Simulation summary

ReIr (space group P-6m2) by DFT-r2SCAN => electron occupation of the 5d subshell per rhenium atom 5.9, occupied Re 5d band centre relative to E$_{F}$ -3.59 eV, electron occupation of the 5d subshell per iridium atom 7.8, occupied Ir 5d band centre relative to E$_{F}$ -4.24 eV